First-principles data

At the r2SCAN+rVV10 level, the etch step (*O)2ZrF2 + HF(g) → (*O)ZrF3···*OH (HF adding across the Zr-O back bond; once the site has reacted with 1 HF; Zr in place of the reacting Si atom; the site also has a dative bond to *OH) on α-cristobalite SiO2(101) with a single-silanol density of 4.9 × 10^14 cm⁻² (cell area 1.63 nm²) (remark: this method missed its lab check on barriers) shows an intrinsic barrier from the adsorbed state of 0.23 eV, a TS energy relative to separated reactants of -0.50 eV and an energy barrier for the back reaction of 0.30 eV.
At the HSE06-D3(BJ)//r2SCAN+rVV10 level, the etch step (*Si)(*SiH)SiF2 + HF(g) + NH3(g) → (*Si)SiF3 + *SiH2 + NH3(g) (HF breaking the Si-Si chain bond, with NH3 as the proton's relay; once the site has reacted with 1 HF) on Si(110) surface with each topmost Si atom bonded to one H atom (in-plane cell area of 1.25 nm²) (remark: r2SCAN+rVV10 missed its lab check on barriers) shows an activation barrier (from an intermediate) of 0.84 eV, a barrier height relative to the separated reactants of 0.01 eV, a backward barrier from the surface-bound products of 0.90 eV and an effective activation energy E_a,eff (largest rise from any state to any subsequent state, desorption included) of 0.94 eV.